With GGA-PBEsol, we obtain for TaVCr2W2Mo2 (space group P-4m2) a DOS within ~0.4 eV of E_F of 0.541 states/eV per atom and an enthalpy of mixing ΔH_mix from the P-4m2 end members TaVW4Mo2 and TaVCr4Mo2 of 37.08 meV per atom.